Calculated properties

Task: estimate the DFT (PBE) result for NbW₃ [No. 221].
Answer: calculated VBM–CBM gap 0.0 eV